First-principles data

crystal & space group & system & functional & result \\
\hline
TcSi & P213 & neutral Si-on-Tc antisite, 32-atom cell, Tc-rich & DFT-r2SCAN & E_f 2.79 eV \\
BeCd2SeTe2 & I-4m2 & (100) surface, 8.5 Å film & PET-OMat-S (machine-learned potential) & surface energy γ 0.23 J m-2 \\